First-principles data

Pt$_{6}$Ga$_{8}$Si in No. 148, v$_{Ga}^{×}$ (6-fold site), pure-element reservoirs, 30-atom supercell; r²SCAN (remark: doubtful); defect formation energy: 0.66 eV